First-principles data

According to PBEsol ΔSCF on HSE06 geometries, a Si atom (bonded to 1 H at 1.70 Å and 4 Si at 2.34 to 2.52 Å; bonded to the added H; 7.0 Å into the Si from the interface) at interstitial H (charge -1; 8.4 Å into the Si from the interface) in a stack of SiO2 on (110)-oriented Si (remark: atoms' shifts narrowly missed their lab check; one small model of the interface; the frozen core made Si's shifts 12% too large in test molecules) has a core-level Si 2p binding-energy shift (relative to the mean line inside the Si without the defect) of -0.41 eV, an initial-state part of the Si 2p shift (relative to the mean line inside the Si without the defect) of -0.44 eV and a final-state (screening) part of the Si 2p shift (relative to the mean line inside the Si without the defect) of 0.03 eV. At the PBEsol ΔSCF on HSE06 geometries level, a Si atom (bonded to 4 Si at 2.36 to 2.39 Å; 2.7 Å from the defect's centre; 4.8 Å into the Si from the interface) at interstitial H (charge -1; 7.4 Å into the Si from the interface) in a stack of Si4O5N2 on (001)-oriented Si (remark: atoms' shifts narrowly missed their lab check; one small model of the interface; the frozen core made Si's shifts 12% too large in test molecules) shows a core-level Si 2p binding-energy shift (relative to the mean line inside the Si without the defect) of -0.40 eV, an initial-state part of the Si 2p shift (relative to the mean line inside the Si without the defect) of -0.35 eV and a final-state (screening) part of the Si 2p shift (relative to the mean line inside the Si without the defect) of -0.05 eV. According to PBEsol ΔSCF on HSE06 geometries, a Si atom (bonded to 1 H at 1.79 Å and 4 C at 1.89 to 1.93 Å; bonded to the added H; 6.4 Å into the 4H-SiC from the interface at the C face (000-1) of 4H-SiC) at interstitial H (charge -1; 7.0 Å into the 4H-SiC from the interface at the C face (000-1) of 4H-SiC) in a stack of atomistic model 3 of SiO2 on the basal planes of 4H-SiC (remark: atoms' shifts narrowly missed their lab check; one small model of the interface; the frozen core made Si's shifts 12% too large in test molecules) has a core-level Si 2p binding-energy shift (relative to the mean line inside the 4H-SiC without the defect) of -0.53 eV, an initial-state part of the Si 2p shift (relative to the mean line inside the 4H-SiC without the defect) of -0.47 eV and a final-state (screening) part of the Si 2p shift (relative to the mean line inside the 4H-SiC without the defect) of -0.06 eV.